Simulation summary

gaseous NHBr, name: bromohydridonitrogen
functional: binary-encounter-Bethe (BEB) theory on Hartree-Fock orbitals with an ωB97M-V threshold
remark: not checked against measurements
total electron-impact ionization cross section at 12 eV: 0.196 Å²
total electron-impact ionization cross section at 15 eV: 0.940 Å²
total electron-impact ionization cross section at 20 eV: 2.29 Å²
total electron-impact ionization cross section at 30 eV: 4.11 Å²
total electron-impact ionization cross section at 50 eV: 5.57 Å²
total electron-impact ionization cross section at 70 eV: 5.84 Å²

gaseous CF3I, name: trifluoroiodomethane
functional: binary-encounter-Bethe (BEB) theory on Hartree-Fock orbitals with an ωB97M-V threshold
remark: not checked against measurements
total electron-impact ionization cross section at 12 eV: 0.554 Å²
total electron-impact ionization cross section at 15 eV: 1.59 Å²
total electron-impact ionization cross section at 20 eV: 3.06 Å²
total electron-impact ionization cross section at 30 eV: 5.55 Å²
total electron-impact ionization cross section at 50 eV: 7.87 Å²
total electron-impact ionization cross section at 70 eV: 8.56 Å²

gaseous WH2F4, name: tetrafluorodihydridotungsten
functional: binary-encounter-Bethe (BEB) theory on Hartree-Fock orbitals with an ωB97M-V threshold
remark: not checked against measurements; Hartree-Fock's electronic state may differ from DFT's
total electron-impact ionization cross section at 12 eV: 0.000917 Å²
total electron-impact ionization cross section at 15 eV: 0.204 Å²
total electron-impact ionization cross section at 20 eV: 0.891 Å²
total electron-impact ionization cross section at 30 eV: 3.45 Å²
total electron-impact ionization cross section at 50 eV: 6.19 Å²
total electron-impact ionization cross section at 70 eV: 7.37 Å²

gaseous TiCl3(OiPr), name: trichloro(isopropoxo)titanium
functional: binary-encounter-Bethe (BEB) theory on Hartree-Fock orbitals with an ωB97M-V threshold
remark: not checked against measurements; Hartree-Fock's electronic state may differ from DFT's
total electron-impact ionization cross section at 12 eV: 0.115 Å²
total electron-impact ionization cross section at 15 eV: 1.53 Å²
total electron-impact ionization cross section at 20 eV: 6.23 Å²
total electron-impact ionization cross section at 30 eV: 13.0 Å²
total electron-impact ionization cross section at 50 eV: 18.9 Å²
total electron-impact ionization cross section at 70 eV: 20.3 Å²

gaseous SiCl3(O2CH), name: trichloro(formato)silane
functional: binary-encounter-Bethe (BEB) theory on Hartree-Fock orbitals with an ωB97M-V threshold
remark: not checked against measurements
total electron-impact ionization cross section at 12 eV: 0.0625 Å²
total electron-impact ionization cross section at 15 eV: 0.970 Å²
total electron-impact ionization cross section at 20 eV: 4.06 Å²
total electron-impact ionization cross section at 30 eV: 9.03 Å²
total electron-impact ionization cross section at 50 eV: 13.6 Å²
total electron-impact ionization cross section at 70 eV: 14.8 Å²

gaseous Ta(tBu)F4, name: (tert-butyl)tetrafluorotantalum
functional: binary-encounter-Bethe (BEB) theory on Hartree-Fock orbitals with an ωB97M-V threshold
remark: not checked against measurements; Hartree-Fock's electronic state may differ from DFT's
total electron-impact ionization cross section at 12 eV: 0.212 Å²
total electron-impact ionization cross section at 15 eV: 0.736 Å²
total electron-impact ionization cross section at 20 eV: 3.17 Å²
total electron-impact ionization cross section at 30 eV: 8.60 Å²
total electron-impact ionization cross section at 50 eV: 14.0 Å²
total electron-impact ionization cross section at 70 eV: 15.9 Å²

gaseous MgCl(OH), name: chloro(hydroxo)magnesium
functional: binary-encounter-Bethe (BEB) theory on Hartree-Fock orbitals with an ωB97M-V threshold
remark: not checked against measurements
total electron-impact ionization cross section at 12 eV: 0.204 Å²
total electron-impact ionization cross section at 15 eV: 1.38 Å²
total electron-impact ionization cross section at 20 eV: 3.30 Å²
total electron-impact ionization cross section at 30 eV: 5.66 Å²
total electron-impact ionization cross section at 50 eV: 7.45 Å²
total electron-impact ionization cross section at 70 eV: 7.75 Å²

gaseous PbO2, name: lead dioxide
functional: binary-encounter-Bethe (BEB) theory on Hartree-Fock orbitals with an ωB97M-V threshold
remark: not checked against measurements; too low, as an outer core shell is left out
total electron-impact ionization cross section at 12 eV: 0.112 Å²
total electron-impact ionization cross section at 15 eV: 0.779 Å²
total electron-impact ionization cross section at 20 eV: 2.19 Å²
total electron-impact ionization cross section at 30 eV: 4.15 Å²
total electron-impact ionization cross section at 50 eV: 5.84 Å²
total electron-impact ionization cross section at 70 eV: 6.32 Å²

gaseous Sn(SiCl3)Cl3, name: trichloro(trichlorosilyl)tin
functional: binary-encounter-Bethe (BEB) theory on Hartree-Fock orbitals with an ωB97M-V threshold
remark: not checked against measurements
total electron-impact ionization cross section at 12 eV: 0.196 Å²
total electron-impact ionization cross section at 15 eV: 1.93 Å²
total electron-impact ionization cross section at 20 eV: 7.57 Å²
total electron-impact ionization cross section at 30 eV: 15.4 Å²
total electron-impact ionization cross section at 50 eV: 21.6 Å²
total electron-impact ionization cross section at 70 eV: 22.7 Å²

gaseous Nb(vinyl)F4, name: tetrafluoro(vinyl)niobium
functional: binary-encounter-Bethe (BEB) theory on Hartree-Fock orbitals with an ωB97M-V threshold
remark: not checked against measurements; Hartree-Fock's electronic state may differ from DFT's
total electron-impact ionization cross section at 12 eV: 0.110 Å²
total electron-impact ionization cross section at 15 eV: 0.604 Å²
total electron-impact ionization cross section at 20 eV: 1.89 Å²
total electron-impact ionization cross section at 30 eV: 5.41 Å²
total electron-impact ionization cross section at 50 eV: 9.06 Å²
total electron-impact ionization cross section at 70 eV: 10.5 Å²

gaseous AlH2(OSiH3), name: dihydrido(siloxo)aluminium
functional: binary-encounter-Bethe (BEB) theory on Hartree-Fock orbitals with an ωB97M-V threshold
remark: not checked against measurements
total electron-impact ionization cross section at 12 eV: 0.193 Å²
total electron-impact ionization cross section at 15 eV: 1.16 Å²
total electron-impact ionization cross section at 20 eV: 3.40 Å²
total electron-impact ionization cross section at 30 eV: 6.46 Å²
total electron-impact ionization cross section at 50 eV: 8.61 Å²
total electron-impact ionization cross section at 70 eV: 8.92 Å²

gaseous SiMe3(OH), name: hydroxytrimethylsilane
functional: binary-encounter-Bethe (BEB) theory on Hartree-Fock orbitals with an ωB97M-V threshold
remark: not checked against measurements
total electron-impact ionization cross section at 12 eV: 0.248 Å²
total electron-impact ionization cross section at 15 eV: 1.07 Å²
total electron-impact ionization cross section at 20 eV: 4.10 Å²
total electron-impact ionization cross section at 30 eV: 8.61 Å²
total electron-impact ionization cross section at 50 eV: 12.4 Å²
total electron-impact ionization cross section at 70 eV: 13.3 Å²